Computed values

We ran r2SCAN on oxygen vacancy containing a single hydrogen atom, amorphous InGaZnO4, 3 K/ps cooling (q = +1, d(H–Ga) = 1.65 Å, d(H–In) = 2.02 Å, d_min(H···O) = 2.58 Å) (remark: a learned potential made the glass; this method's wavenumbers just missed their lab check) and found that its highest hydrogen mode frequency, harmonic is 1568 cm^-1 and its Bader charge of the hydrogen atom is -0.46 e.

When the reaction Si-O + H2S → Si-SH + H-O of one molecule with one Si-O bond in vitreous SiO2 (scission of one 1.64 Å bond chosen for its low-energy product, with 4 O around the attacked silicon and 2 Si subtending 128° at the leaving oxygen) is calculated with PBE0-D3(BJ) on r2SCAN+rVV10 geometries (remark: not checked against measurements; a learned potential made the glass), the relative energy ΔE of the reactant complex (free gas + empty glass = 0) is -0.40 eV.